Si2H6 on the bare rhodium (111) surface, coverage 1.01 per nm², reacted: split into Si2H2 (on Rh) and 4 × H (on Rh), 4 Si-H bonds opened by RPBE → shortest bond from adsorbate Si to surface Rh 2.28 Å